With r2SCANh, we obtain for ordered Mg₀.₁₂₅Cd₀.₈₇₅O (space group P3m1) a net spin moment of 0.00 Bohr magnetons per atom.